tetragonal Fe3AlSi2 (P4/mmm, #123)
functional: r2SCAN
Fe RMS displacement per axis at 298 K: 0.053 Å
Al RMS displacement per axis at 298 K: 0.058 Å
Si RMS displacement per axis at 298 K: 0.059 Å

andradite (Ca3Fe2Si3O12)
functional: r²SCAN+U
Ca RMS displacement per axis at 298 K: 0.073 Å
Fe RMS displacement per axis at 298 K: 0.062 Å
Si RMS displacement per axis at 298 K: 0.056 Å
O RMS displacement per axis at 298 K: 0.070 Å

rocksalt NaF
functional: r2SCAN
Na RMS displacement per axis at 298 K: 0.102 Å
F RMS displacement per axis at 298 K: 0.102 Å

MgMnIn4Se8 (R3m)
functional: r²SCAN+rVV10
Mg RMS displacement per axis at 298 K: 0.122 Å
Mn RMS displacement per axis at 298 K: 0.136 Å
In RMS displacement per axis at 298 K: 0.126 Å
Se RMS displacement per axis at 298 K: 0.114 Å

orthorhombic BaSi2 (Pnma, #62)
functional: r2SCAN
Ba RMS displacement per axis at 298 K: 0.113 Å
Si RMS displacement per axis at 298 K: 0.118 Å

monoclinic Ag2MgP2S6 (C2/c, #15)
functional: r²SCAN+rVV10
Ag RMS displacement per axis at 298 K: 0.199 Å
Mg RMS displacement per axis at 298 K: 0.118 Å
P RMS displacement per axis at 298 K: 0.096 Å
S RMS displacement per axis at 298 K: 0.111 Å

monoclinic Ba2RhOF6 (Cc, #9)
functional: r2SCAN
Ba RMS displacement per axis at 298 K: 0.095 Å
Rh RMS displacement per axis at 298 K: 0.081 Å
O RMS displacement per axis at 298 K: 0.104 Å
F RMS displacement per axis at 298 K: 0.119 Å

Ti4C3N (Pm-3m)
functional: r2SCAN
Ti RMS displacement per axis at 298 K: 0.052 Å
C RMS displacement per axis at 298 K: 0.056 Å
N RMS displacement per axis at 298 K: 0.057 Å

tetragonal Ag4Au4In (I4/mmm, #139)
functional: r2SCAN
Ag RMS displacement per axis at 298 K: 0.107 Å
Au RMS displacement per axis at 298 K: 0.108 Å
In RMS displacement per axis at 298 K: 0.105 Å

hexagonal Ce3(BO3)2Cl3 (P63/m, #176)
functional: r²SCAN+U
Ce RMS displacement per axis at 298 K: 0.092 Å
B RMS displacement per axis at 298 K: 0.083 Å
O RMS displacement per axis at 298 K: 0.113 Å
Cl RMS displacement per axis at 298 K: 0.114 Å

ThPd2Si2 (I4/mmm)
functional: r2SCAN
Th RMS displacement per axis at 298 K: 0.070 Å
Pd RMS displacement per axis at 298 K: 0.086 Å
Si RMS displacement per axis at 298 K: 0.077 Å

orthorhombic CsSmZnTe3 (Cmcm, #63)
functional: r²SCAN+rVV10
Cs RMS displacement per axis at 298 K: 0.162 Å
Sm RMS displacement per axis at 298 K: 0.118 Å
Zn RMS displacement per axis at 298 K: 0.136 Å
Te RMS displacement per axis at 298 K: 0.118 Å

monoclinic Ca4SiN4 (P21/c, #14)
functional: r2SCAN
Ca RMS displacement per axis at 298 K: 0.084 Å
Si RMS displacement per axis at 298 K: 0.065 Å
N RMS displacement per axis at 298 K: 0.083 Å

orthorhombic Sr2CaAs2 (Ibam, #72)
functional: r²SCAN+rVV10
Sr RMS displacement per axis at 298 K: 0.123 Å
Ca RMS displacement per axis at 298 K: 0.115 Å
As RMS displacement per axis at 298 K: 0.110 Å

ZrRuP (Pnma)
functional: r2SCAN
Zr RMS displacement per axis at 298 K: 0.063 Å
Ru RMS displacement per axis at 298 K: 0.061 Å
P RMS displacement per axis at 298 K: 0.065 Å

rhombohedral Cs3Tl2Cl9 (R-3c, #167)
functional: r²SCAN+rVV10
Cs RMS displacement per axis at 298 K: 0.166 Å
Tl RMS displacement per axis at 298 K: 0.140 Å
Cl RMS displacement per axis at 298 K: 0.164 Å

tetragonal NbOBr3 (P-421m, #113)
functional: r²SCAN+rVV10
Nb RMS displacement per axis at 298 K: 0.112 Å
O RMS displacement per axis at 298 K: 0.127 Å
Br RMS displacement per axis at 298 K: 0.142 Å

FeRhF6 (R-3)
functional: r²SCAN+U
Fe RMS displacement per axis at 298 K: 0.071 Å
Rh RMS displacement per axis at 298 K: 0.065 Å
F RMS displacement per axis at 298 K: 0.099 Å

Zn2GeTe4 (I-42m)
functional: r²SCAN+rVV10
Zn RMS displacement per axis at 298 K: 0.125 Å
Ge RMS displacement per axis at 298 K: 0.112 Å
Te RMS displacement per axis at 298 K: 0.113 Å

CaAl2Si2-type BaMg2As2 (P-3m1)
functional: r²SCAN+rVV10
Ba RMS displacement per axis at 298 K: 0.094 Å
Mg RMS displacement per axis at 298 K: 0.098 Å
As RMS displacement per axis at 298 K: 0.087 Å

orthorhombic YNiSi3 (Cmmm, #65)
functional: r2SCAN
Y RMS displacement per axis at 298 K: 0.064 Å
Ni RMS displacement per axis at 298 K: 0.066 Å
Si RMS displacement per axis at 298 K: 0.079 Å

Na4Ga3Ge3O12(BH4) sodalite
functional: r2SCAN
Na RMS displacement per axis at 298 K: 0.129 Å
Ga RMS displacement per axis at 298 K: 0.092 Å
Ge RMS displacement per axis at 298 K: 0.088 Å
H RMS displacement per axis at 298 K: 0.229 Å
B RMS displacement per axis at 298 K: 0.145 Å
O RMS displacement per axis at 298 K: 0.115 Å

Co3Al2Si3O12 (Ia-3d)
functional: r²SCAN+U
Co RMS displacement per axis at 298 K: 0.096 Å
Al RMS displacement per axis at 298 K: 0.059 Å
Si RMS displacement per axis at 298 K: 0.055 Å
O RMS displacement per axis at 298 K: 0.071 Å

monoclinic SrGaF5 (C2/c, #15)
functional: r2SCAN
Sr RMS displacement per axis at 298 K: 0.093 Å
Ga RMS displacement per axis at 298 K: 0.086 Å
F RMS displacement per axis at 298 K: 0.160 Å